Ge(110):H (1 H per top Ge), etch step (*Ge)(*GeH)2Ge• + BCl3(g) → (*Ge)(*GeH)2GeCl + BCl2(g) (the dangling bond taking Cl from BCl3), cell area 1.36 nm² by transition-state theory on HSE06-D3(BJ)//r2SCAN+rVV10 with a ωB97M-V cluster correction (remark: r2SCAN+rVV10 missed its lab check on barriers; semilocal DFT tends to lower or remove radicals' barriers; the products lie above the transition state) => log10 of the rate of passage through the TS in s⁻¹ per free site from the gas-phase reactant at 1 Torr and 25 °C -17.4, log10 of the rate of passage through the TS in s⁻¹ per free site from the gas-phase reactant at 1 Torr and 250 °C -8.9, log10 of the rate of passage through the TS in s⁻¹ per free site from the gas-phase reactant at 1 Torr and 600 °C -4.1, log10 of the rate constant in s⁻¹ for reaction from the adsorbed state at 25 °C -12.4, log10 of the rate constant in s⁻¹ for reaction from the adsorbed state at 250 °C -1.6, log10 of the rate constant in s⁻¹ for reaction from the adsorbed state at 600 °C 4.2